According to HSE06 hybrid DFT, the magnesium–hydrogen complex (Mg_Si–Hᵢ) in α-quartz O₂Si (P3₂21) (net spin 1 μB at charge 0 and 0 μB at charge -1) (remark: such energies were too low in their lab check) has a photon energy of vertical emission on electron capture at charge 0, if radiative of 4.34 eV, a vertical photoionization energy for electron emission from charge state -1 of 6.91 eV, a vertical emission energy for radiative capture of a hole by the defect in charge state -1 of 0.91 eV and a vertical photoionisation energy for hole release from charge state 0 of 3.48 eV. At the HISS level, Hg on Hf's site in monoclinic HfO2 (P21/c) (net spin 1 μB at charge -1 and 0 μB at charge -2) (remark: such values missed their lab check) shows a photon energy of vertical emission on electron capture at charge -1, if radiative of 3.63 eV and a vertical photoionization energy for electron emission from charge state -2 of 5.68 eV. At the HISS level, a substitutional mercury impurity at the zirconium site in monoclinic O₂Zr (P2₁/c) (net spin 1 μB at charge -3 and 0 μB at charge -4) (remark: one charge is never the lowest (negative U); it has rearranged away from the named sites; the host also self-traps holes; such values missed their lab check) shows a vertical emission energy for radiative capture of a hole by the defect in charge state -4 of 3.00 eV and a vertical photoionisation energy for hole release from charge state -3 of 6.13 eV. At the HISS level, a missing gallium atom in beta-Ga₂O₃ (C2/m) (on the Ga site with 4 O neighbours at a mean 1.84 Å, net spin 1 μB at charge 0 and 2 μB at charge -1, in a metastable form at charge 0) (remark: one charge is never the lowest (negative U); may be a broken-symmetry spin state; such values missed their lab check) shows a photon energy of vertical emission on electron capture at charge 0, if radiative of 2.05 eV and a vertical photoionization energy for electron emission from charge state -1 of 5.05 eV. At the DD-r²SCAN level, C on N's site in β-Si3N4 (P63/m) (on the N site with 3 Si neighbours at a mean 1.74 Å, net spin 1 μB at charge 0 and 0 μB at charge -1, in a metastable form at charge 0) (remark: such values missed their lab check) shows a photon energy of vertical emission on electron capture at charge 0, if radiative of 3.48 eV, a vertical photoionization energy for electron emission from charge state -1 of 5.16 eV, a vertical emission energy for radiative capture of a hole by the defect in charge state -1 of 1.79 eV and a vertical photoionisation energy for hole release from charge state 0 of 3.47 eV. According to HISS, a carbon self-interstitial in 4H-CSi (P6₃mc) (net spin 0 μB at charge +2 and 1 μB at charge +1) (remark: such values missed their lab check) has a photon energy of vertical emission on electron capture at charge +2, if radiative of 1.92 eV, a vertical photoionization energy for electron emission from charge state +1 of 3.11 eV, a vertical emission energy for radiative capture of a hole by the defect in charge state +1 of 0.57 eV and a vertical photoionisation energy for hole release from charge state +2 of 1.76 eV. At the HSE06 hybrid DFT level, an oxygen self-interstitial in α-Al₂O₃ (R-3c) (net spin 1 μB at charge -1 and 0 μB at charge -2) (remark: one charge is never the lowest (negative U); such energies were too low in their lab check) shows a photon energy of vertical emission on electron capture at charge -1, if radiative of 1.30 eV, a vertical photoionization energy for electron emission from charge state -2 of 6.97 eV, a vertical emission energy for radiative capture of a hole by the defect in charge state -2 of 1.15 eV and a vertical photoionisation energy for hole release from charge state -1 of 6.81 eV. At the r2SCAN meta-GGA level, a vacancy of Si in zinc-blende SiGe (F-43m) (an ordered alloy, net spin 3 μB at charge -1 and 2 μB at charge -2) (remark: the spin is unsure; such energies were too low in their lab check) shows a photon energy of vertical emission on electron capture at charge -1, if radiative of 0.07 eV, a vertical photoionization energy for electron emission from charge state -2 of 0.29 eV, a vertical emission energy for radiative capture of a hole by the defect in charge state -2 of 0.49 eV and a vertical photoionisation energy for hole release from charge state -1 of 0.70 eV. According to r2SCAN meta-GGA, manganese at an interstitial site in diamond cubic Si (Fd-3m) (net spin 4 μB at charge +1 and 3 μB at charge 0) (remark: such energies were too low in their lab check) has a photon energy of vertical emission on electron capture at charge +1, if radiative of 0.23 eV, a vertical photoionization energy for electron emission from charge state 0 of 0.38 eV, a vertical emission energy for radiative capture of a hole by the defect in charge state 0 of 0.39 eV and a vertical photoionisation energy for hole release from charge state +1 of 0.54 eV. At the HISS level, the manganese–vacancy complex (Mn_Ga–V_Ga) in wurtzite GaN (P6₃mc) (net spin 4 μB at charge +1 and 5 μB at charge 0) (remark: a lower electronic state was found; the spin is unsure; such values missed their lab check) shows a photon energy of vertical emission on electron capture at charge +1, if radiative of 2.30 eV, a vertical photoionization energy for electron emission from charge state 0 of 3.84 eV, a vertical emission energy for radiative capture of a hole by the defect in charge state 0 of 0.21 eV and a vertical photoionisation energy for hole release from charge state +1 of 1.76 eV.